{"formula": "grattarolaite (Fe3PO7)", "sg": "R3m", "xc": "GGA-PBEsol", "remark": "not the ground state", "formation energy [eV/atom]": -1.48}
{"formula": "TiSiC2", "sg": "P3m1", "xc": "optB88-vdW", "remark": "doubtful: it includes the strain energy of another functional's geometry", "formation energy [eV/atom]": -0.26}
{"formula": "NbMoN2", "sg": "P-3m1", "xc": "GGA-PBEsol", "formation energy [eV/atom]": -0.94}
{"formula": "Pb3SiSe", "sg": "P3m1", "xc": "r²SCAN", "formation energy [eV/atom]": -0.02}
{"formula": "PdAuSn8", "sg": "C222", "xc": "r²SCAN", "remark": "doubtful: it includes the strain energy of another functional's geometry", "formation energy [eV/atom]": -0.06}
{"formula": "CaCu5-type LaCu5", "xc": "SevenNet-l3i5 (machine-learned potential)", "formation energy [eV/atom]": -0.17, "experimental value": "formation enthalpy -75.7 kJ/mol, or -0.131 eV/atom (298 K)"}
{"formula": "InGaSbAs", "sg": "R3m", "xc": "WC", "formation energy [eV/atom]": -0.10}
{"formula": "ReMo3S5Te3", "sg": "P3m1", "xc": "GGA-PBE", "remark": "doubtful: it includes the strain energy of another functional's geometry", "formation energy [eV/atom]": -0.49}
{"formula": "SrSiAs", "sg": "R3", "xc": "GGA-PBEsol", "formation energy [eV/atom]": -0.48}
{"formula": "CuPt-ordered Ga2PAs", "sg": "R3m", "xc": "GGA-PBEsol", "remark": "doubtful: it includes the strain energy of another functional's geometry", "formation energy [eV/atom]": -0.34}
{"formula": "Ba2PbSnO6", "sg": "P4/mmm", "xc": "GGA-PBEsol", "formation energy [eV/atom]": -1.98}
{"formula": "Hg5Se2Te3", "sg": "I-4m2", "xc": "PET-OMAD-S (machine-learned potential)", "formation energy [eV/atom]": -0.15}
{"formula": "Ru2Ni6GeSi3", "sg": "Pm", "xc": "vdW-DF-C09", "remark": "doubtful: it includes the strain energy of another functional's geometry", "formation energy [eV/atom]": -0.45}
{"formula": "Na2CoV2O7", "sg": "P-421m", "xc": "PBE+U", "formation energy [eV/atom]": -2.20}
{"formula": "ordered InP0.2As0.8", "sg": "I-4m2", "xc": "GGA-PBEsol", "remark": "doubtful: it includes the strain energy of another functional's geometry", "formation energy [eV/atom]": -0.20}
{"formula": "MgZn4Se5", "sg": "R3m", "xc": "LAK", "remark": "doubtful: it includes the strain energy of another functional's geometry", "formation energy [eV/atom]": -1.00}